Relaxed structures from a DFT study of Co(CO)3(NO) adsorbed on Si-terminated CoSi2(111) precovered with 5.4 I per nm²

They can include metastable forms and reference structures, such as a clean host or a free molecule. Learned potentials proposed many of the starting structures, and made any amorphous part.

A slab (C3Co37I6NO4Si72), relaxed in rev-vdW-DF2 with the first 54 atoms held:
123
Lattice="11.3475 0 0 -5.6737 9.8272 0 0 0 32.5" pbc="T T F"
Si 0 2.184 6
Si 3.783 2.184 6
Si 7.565 2.184 6
Si -1.891 5.46 6
Si 1.891 5.46 6
Si 5.674 5.46 6
Si -3.782 8.735 6
Si 0 8.735 6
Si 3.783 8.735 6
Co 1.891 1.092 6.772
Co 5.674 1.092 6.772
Co 9.456 1.092 6.772
Co 0 4.368 6.772
Co 3.783 4.368 6.772
Co 7.565 4.368 6.772
Co -1.891 7.643 6.772
Co 1.891 7.643 6.772
Co 5.674 7.643 6.772
Si 0 0 7.544
Si 3.783 0 7.544
Si 7.565 0 7.544
Si -1.891 3.276 7.544
Si 1.891 3.276 7.544
Si 5.674 3.276 7.544
Si -3.783 6.552 7.544
Si 0 6.552 7.544
Si 3.783 6.552 7.544
Si 1.891 1.092 9.088
Si 5.674 1.092 9.088
Si 9.456 1.092 9.088
Si 0 4.368 9.088
Si 3.783 4.368 9.088
Si 7.565 4.368 9.088
Si -1.891 7.643 9.088
Si 1.891 7.643 9.088
Si 5.674 7.643 9.088
Co 0 0 9.861
Co 3.783 0 9.861
Co 7.565 0 9.861
Co -1.891 3.276 9.861
Co 1.891 3.276 9.861
Co 5.674 3.276 9.861
Co -3.783 6.552 9.861
Co 0 6.552 9.861
Co 3.783 6.552 9.861
Si 0 2.184 10.633
Si 3.783 2.184 10.633
Si 7.565 2.184 10.633
Si -1.891 5.46 10.633
Si 1.891 5.46 10.633
Si 5.674 5.46 10.633
Si -3.782 8.735 10.633
Si 0 8.735 10.633
Si 3.783 8.735 10.633
Si 7.563 0.003 12.171
Si 11.344 0.003 12.17
Si 1.905 3.288 12.174
Si 5.654 3.286 12.175
Si 9.452 3.275 12.17
Si 3.778 6.533 12.175
Si -3.781 6.562 12.178
Si -0.012 6.551 12.177
Si -1.89 9.82 12.178
Co 0.022 2.2 12.939
Co 7.539 2.199 12.943
Co 3.78 8.708 12.939
Co 3.778 2.172 12.965
Co -1.901 5.444 12.966
Co 1.878 5.467 12.969
Co 5.683 5.466 12.965
Co 0.014 8.737 12.964
Co -3.796 8.75 12.969
Si 9.453 1.093 13.602
Si 1.881 1.098 13.733
Si 5.664 1.089 13.72
Si -0.008 4.376 13.724
Si 3.779 4.369 13.706
Si 7.559 4.367 13.734
Si -1.894 7.645 13.673
Si 1.89 7.648 13.733
Si 5.673 7.645 13.721
Si 3.762 2.149 15.239
Si -0.004 2.227 15.205
Si 7.512 2.188 15.208
Si -1.938 5.439 15.246
Si 1.84 5.492 15.243
Si 5.698 5.485 15.24
Si 0.025 8.727 15.243
Si 3.791 8.714 15.205
Si -3.808 8.787 15.247
Co 9.439 1.1 15.86
Co 3.769 4.375 16.037
Co -1.907 7.652 15.966
Co 1.831 1.126 16.142
Co 5.643 1.082 16.099
Co 7.55 4.329 16.145
Co -0.022 4.394 16.108
Co 5.675 7.648 16.101
Co 1.917 7.678 16.143
Si 7.65 0.057 16.578
Si 11.239 0.072 16.582
Si 9.429 3.17 16.588
Si 1.918 3.331 16.578
Si 5.6 3.295 16.576
Si 3.785 6.501 16.579
Si -3.742 6.604 16.615
Si -0.081 6.589 16.622
Si -1.902 9.764 16.617
I 2.509 0.946 18.726
I 6.379 1.138 18.704
I -0.372 3.728 18.714
I 7.373 5.028 18.724
I 1.41 7.178 18.729
I 5.263 8.269 18.71
O 3.778 4.416 20.21
C 4.285 3.827 21.056
O 7.915 2.957 21.877
O 4.264 0.148 22.018
C 6.782 2.956 22.07
C 4.567 1.248 22.157
Co 5.026 2.961 22.451
N 4.624 3.564 23.934
O 4.343 3.987 24.978
